Computed values

## a-InGaZnO4 obtained at a quenching rate of 3 K ps⁻¹, O atom (bonded to 3 In; 3.87 Å from the defect) at interstitial H (charge -1; as H on metal; nearest metals Ga at 1.6 Å, Zn at 1.8 Å, Zn at 2.5 Å, Ga at 2.6 Å and Zn at 2.7 Å)
DFT (r2SCAN) results
remark: not checked against measurements; a learned potential made the glass; usually not the lowest form at this charge; without the cell's charged background, about 0.2 eV higher per unit of positive charge; with the core hole its sign may differ
initial-state O 1s binding-energy shift (relative to its element's mean in the defect-free film): -0.64 eV
initial-state O 1s binding-energy shift (relative to the same atom without the defect): 0.08 eV